an extra Re atom in amorphous Ti35Al15N50, relaxed from the largest voids, mean over sites by DFT-r2SCAN (remark: a learned potential made the glass) => Bader charge of Re (at rest) 0.27 e, Bader volume of Re (at rest) 18.9 Å³, magnetic moment of Re (at rest) 0 μB, distance from Re to its nearest atom (at rest) 2.02 Å
trimolybdenum silicide (Mo₃Si) in No. 223, rhenium diffusion via vacancies, on Mo's site, paired with a vacancy of Mo by DFT-r2SCAN => Bader charge of Re (in the lowest state) -0.54 e, magnetic moment of Re (in the lowest state) 0 μB, relaxation volume (in the lowest state) -6.9 Å³, shortest Re-Mo distance (in the lowest state) 2.45 Å, shortest Re-Si distance (in the lowest state) 2.68 Å
iridium oxide (IrO₂) in No. 136, diffusion of interstitial rhenium by DFT-r2SCAN => Bader charge of Re (in the lowest state) 2.33 e, magnetic moment of Re (in the lowest state) 0.74 μB, relaxation volume (in the lowest state) 15.7 Å³, shortest Re-O distance (in the lowest state) 1.88 Å, shortest Re-Ir distance (in the lowest state) 2.41 Å
rhodium silicide (RhSi) in No. 62, diffusion of interstitial rhenium, axes b < a < c by DFT-r2SCAN => Bader charge of Re (at the transition state) -0.48 e, magnetic moment of Re (at the transition state) 0 μB, relaxation volume (at the transition state) 20.6 Å³, shortest Re-Si distance (at the transition state) 2.31 Å, shortest Re-Rh distance (at the transition state) 2.50 Å
one Re atom on free-standing monolayer 1T-TiS2 with two S vacancies, one in each face and as close as they can be, where it lands by r2SCAN+rVV10 => Bader charge of Re 0.27 e, Hirshfeld moment of Re 0.14 μB, net spin moment 3 μB, shortest Re-S distance 2.32 Å, shortest Re-Ti distance 2.34 Å
cobalt disilicide (CoSi₂) in No. 225, cleavage through a sheet of Re on Co sites in the (111) plane, fluorite-type structure, 2.05 Re per nm² or 1 per 4 primitive cells of the plane, neutral cell, cut between atomic planes 1.53 Å apart, with Si outermost on both sides, with Re on the relaxed surface after cleaving by DFT-r2SCAN => Bader charge of Re -0.96 e, shortest Re-Si distance 2.441 Å, height of Re above the outermost host atom -0.59 Å
excess Re atom in non-crystalline Ru₄₆W₂₈N₂₆, relaxed from the largest voids, mean over sites by DFT-r2SCAN (remark: a learned potential made the glass) => Bader charge of Re (at rest) 0.85 e, Bader volume of Re (at rest) 14.5 Å³, magnetic moment of Re (at rest) 0 μB, distance from Re to its nearest atom (at rest) 2.01 Å
an extra Re atom in amorphous TiB2, relaxed from the largest voids, mean over sites by DFT-r2SCAN (remark: a learned potential made the glass) => Bader charge of Re (at the easiest hop's saddle) -0.07 e, Bader volume of Re (at the easiest hop's saddle) 16.5 Å³, magnetic moment of Re (at the easiest hop's saddle) 0 μB, distance from Re to its nearest atom (at the easiest hop's saddle) 2.08 Å